DFT results

[vdW-DF-cx] monoclinic ordered Sn0.5Si0.5O2 (space group #5): calculated band gap E_g = 2.45 eV
[PBE] monoclinic ordered CdS0.5Se0.5 (space group #8), Cm-type order, 44% pairs of dissimilar atoms: calculated band gap E_g = 0.71 eV
[PBE] inverse Heusler NiFe2Si, external pressure of 15 GPa: calculated band gap E_g = 0.00 eV
[HSE06] wurtzite gallium arsenide (space group #186), ε_biax = -1.5% in the (0001) plane: calculated band gap E_g = 1.36 eV; vs observed: unstrained GaAs (phase not stated): band gap = 1.43 eV (near room temperature)
[vdW-DF] Mg2CdSnO4 (space group Pmm2): calculated band gap E_g = 0.74 eV
[WC] tetragonal SnTiPb2O6 (space group #123): calculated band gap E_g = 2.14 eV
[r²SCAN] spinel Al2HgS4, at the lattice parameters of HgCr2S4: calculated band gap E_g = 1.84 eV
[HSE06@PBE] orthorhombic MgBaTe2O7 (space group #40), +1.5% axial strain in the [100] direction: calculated band gap E_g = 3.75 eV
[HSE06@PBE] monoclinic SnCO4 (space group #9): calculated band gap E_g = 3.35 eV
[GW (G₀W₀@PBEsol)] hexagonal NbNaSe2 (space group #194), (0001) biaxial strain, ε_∥ = +2.4%, ε_⊥ = 0: calculated band gap E_g = 0.75 eV
[vdW-DF] trigonal Sn2TiS3Se3 (space group #156) (remark: doubtful: the gap is so narrow that the bands may be crossed or inverted): calculated band gap E_g = 0.11 eV
[HSE06@PBE] rock-salt GaN (space group Fm-3m), -3% biaxial strain in the (001) plane (remark: doubtful: the step to a band edge, which was taken from another method's bands, may not hold here): calculated band gap E_g = 1.36 eV; vs observed: unstrained GaN (P63mc): band gap = 3.4 eV (bulk)
[PBEsol] tetragonal ordered ZnS0.5Se0.5 (space group #115), ε_biax = +0.5% in the (001) plane: calculated band gap E_g = 1.34 eV
[PBEsol] trigonal ordered W0.5Mo0.5N (space group #156), ε_biax = -0.75% in the (0001) plane: calculated band gap E_g = 0.00 eV
[PBEsol] BaPbSn2O6 (space group Amm2): calculated band gap E_g = 1.07 eV
[HSE06@PBE] tin disulfide, atomically thin sheet, uniaxial strain ε_xx = -0.8%, x ∥ shortest lattice vector: calculated band gap E_g = 2.31 eV